{"formula": "Sn2SSe", "sg": "P4/mmm", "xc": "DFT (PBEsol)", "average volume per atom [Å3/atom]": 26}
{"formula": "Si2GeO6", "sg": "C222, orthorhombic", "case": "under biaxial strain of +2% in the (001) plane", "xc": "DFT (PBE)", "average volume per atom [Å3/atom]": 15}
{"formula": "Sr2HfZrO6", "sg": "Pmna, orthorhombic", "xc": "DFT (PBEsol)", "average volume per atom [Å3/atom]": 14}
{"formula": "Sc6AlN7", "sg": "C2/m, monoclinic", "xc": "r2SCAN+rVV10", "average volume per atom [Å3/atom]": 11}